DFT results

(1 1 0) tetragonal ScIn surface (P4/mmm, No. 123) by RPBE (remark: on (110), next to Sc) → Ea(H₂(g) dissociative adsorption, RPBE) 0.488 eV, RPBE energy of the H₂ dissociation transition state relative to the gas-phase molecule and clean surface 0.49 eV